Computed values

formula & symmetry & case & method & volume [Å3/atom] \\
\hline
Cr₂Nb₄C₃ & P3̄m1 & - & PET-OMat-S (machine-learned potential) & 13 \\
In4AsN3 & P-43m & +0.75% uniaxial strain along [001] & LDA & 18 \\
Ni3Al4 & C2/m & +2.4% biaxial strain in the (100) plane & PBEsol & 14 \\
PbGe₂ & P3̄m1 & - & PET-OMAD-S (machine-learned potential) & 29 \\